Simulation summary

Task: estimate the DD-RSH-CAM result for Cd on Si's site in alpha-Si3N4 (P31c) (on the 6c site with 4 N neighbours at a mean 1.73 Å).
Answer: (0/−) thermodynamic transition level above the valence band edge 1.58 eV, (0/−) thermodynamic transition level below the conduction band edge 5.67 eV, (−/2−) thermodynamic transition level above the valence band edge 2.18 eV and (−/2−) thermodynamic transition level below the conduction band edge 5.07 eV